Task: estimate the MACE-MPA-0 (machine-learned potential) result for YPtAu2 (I4/mmm, no. 139) (remark: without LO-TO splitting).
Answer: maximum zone-center phonon frequency (no LO-TO splitting) 162 cm^-1

Task: estimate the DFT (PBEsol) result for Pt2AuZn3 (P4/mmm) (at 4.5 GPa) (remark: without LO-TO splitting).
Answer: maximum zone-center phonon frequency (no LO-TO splitting) 224 cm^-1

Task: estimate the PET-MAD-S 1.6 (machine-learned potential) result for GeTe2 (P3121, no. 152) (remark: without LO-TO splitting).
Answer: maximum zone-center phonon frequency (no LO-TO splitting) 229 cm^-1

Q: What does PET-OMAD-S (machine-learned potential) give for YScIn2N4 (P4/mmm, no. 123) (+3.6% (001) biaxial strain, out-of-plane dimension fixed) (remark: without LO-TO splitting)?
A: The maximum zone-center phonon frequency (no LO-TO splitting) is 493 cm^-1.

Q: What does PET-OMat-S (machine-learned potential) give for Y2Co2In (Immm, no. 71) (remark: without LO-TO splitting)?
A: The maximum zone-center phonon frequency (no LO-TO splitting) is 239 cm^-1.

Task: estimate the DFT (PBEsol) result for HfNiRhIn (F-43m, no. 216) (in the HfRuRhIn lattice) (remark: without LO-TO splitting).
Answer: maximum zone-center phonon frequency (no LO-TO splitting) 171 cm^-1

Task: estimate the SevenNet-0 (machine-learned potential) result for Lu2Te3 (P21/m, no. 11) (remark: without LO-TO splitting).
Answer: maximum zone-center phonon frequency (no LO-TO splitting) 139 cm^-1

Task: estimate the MACE-MPA-0 (machine-learned potential) result for Lu2AuO2 (I4/mmm, no. 139) (remark: doubtful: it relaxed to a cell whose proportions differ from the given one's by over 8%; without LO-TO splitting).
Answer: maximum zone-center phonon frequency (no LO-TO splitting) 499 cm^-1

Q: What does HSE06 hybrid DFT give for YAu5 (F-43m, no. 216) (remark: without LO-TO splitting)?
A: The maximum zone-center phonon frequency (no LO-TO splitting) is 226 cm^-1.

Task: estimate the DFT (PBEsol) result for PtLiZn (I4mm) (remark: without LO-TO splitting).
Answer: maximum zone-center phonon frequency (no LO-TO splitting) 438 cm^-1

Task: estimate the PET-OMat-S (machine-learned potential) result for Al5PN2Sb2 (Imm2) (remark: without LO-TO splitting).
Answer: maximum zone-center phonon frequency (no LO-TO splitting) 573 cm^-1

Q: What does DFT (PBEsol) give for CdHgTeSe (Cm, no. 8) (in the MgHgTeSe lattice) (remark: without LO-TO splitting)?
A: The maximum zone-center phonon frequency (no LO-TO splitting) is 186 cm^-1.

Q: What does PET-MAD-S 1.6 (machine-learned potential) give for ZrTaSi (I4/mmm, no. 139) (shear strain of +4.5% between the [001] and [100] directions) (remark: without LO-TO splitting)?
A: The maximum zone-center phonon frequency (no LO-TO splitting) is 331 cm^-1.

Task: estimate the r2SCAN meta-GGA result for YZnGa (P63mc) (at 8 GPa) (remark: without LO-TO splitting).
Answer: maximum zone-center phonon frequency (no LO-TO splitting) 243 cm^-1

Task: estimate the DFT (PBEsol) result for Ti3PtZn2 (P-3m1, no. 164) (remark: without LO-TO splitting).
Answer: maximum zone-center phonon frequency (no LO-TO splitting) 266 cm^-1

Q: What does DFT (PBEsol) give for Ga4N3P (P3m1) (remark: without LO-TO splitting)?
A: The maximum zone-center phonon frequency (no LO-TO splitting) is 644 cm^-1.

Task: estimate the DFT (PBEsol) result for Nb3Ge2Sn (P3m1) (remark: without LO-TO splitting).
Answer: maximum zone-center phonon frequency (no LO-TO splitting) 254 cm^-1

Q: What does MACE-MPA-0 (machine-learned potential) give for Sc6InGa2S3 (C2/m, no. 12) (remark: without LO-TO splitting)?
A: The maximum zone-center phonon frequency (no LO-TO splitting) is 335 cm^-1.

Q: What does DFT (PBEsol) give for Sc9Hf2Zr (Immm) (-0.75% uniaxial strain along [010]) (remark: without LO-TO splitting)?
A: The maximum zone-center phonon frequency (no LO-TO splitting) is 209 cm^-1.

Q: What does PBEsol+D3(BJ) give for LaFBr2 (P63/mmc, no. 194) (-0.75% strain applied along the [11-20] axis) (remark: doubtful: it relaxed to a cell whose proportions differ from the given one's by over 8%; without LO-TO splitting)?
A: The maximum zone-center phonon frequency (no LO-TO splitting) is 358 cm^-1.

Task: estimate the DFT (PBEsol) result for Ca2IrRhN2 (Pmmm, no. 47) (remark: without LO-TO splitting).
Answer: maximum zone-center phonon frequency (no LO-TO splitting) 899 cm^-1

Q: What does DFT (PBEsol) give for GeSi4C5 (I-4m2, no. 119) (remark: without LO-TO splitting)?
A: The maximum zone-center phonon frequency (no LO-TO splitting) is 910 cm^-1.

Q: What does DFT (PBEsol) give for SnGe2SiO8 (Immm, no. 71) (remark: without LO-TO splitting)?
A: The maximum zone-center phonon frequency (no LO-TO splitting) is 850 cm^-1.

Task: estimate the DFT (PBEsol) result for LaIr2B2N (I4/mmm) (remark: without LO-TO splitting).
Answer: maximum zone-center phonon frequency (no LO-TO splitting) 1116 cm^-1